Simulation summary

[optB88-vdW//r2SCAN+rVV10] methylated a-SiO2 (SiOCH model) with 2.8 Si-CH3 and 1.4 OH per nm², SiH3Cl adsorbed, lateral cell area: 1.45 nm² (remark: not checked against measurements; one patch of a glass that a learned potential made; the slab may have a lower form): energy of molecular adsorption, with negative values meaning bound = -0.58 eV